Li4Ti2SiGeO10 (space group P-4m2) by DFT (LDA) (remark: doubtful: it includes the strain energy of another functional's geometry) -> mixing energy relative to Li2TiGeO5 and Li2TiSiO5 in the P4/nmm structure 2.055 meV per atom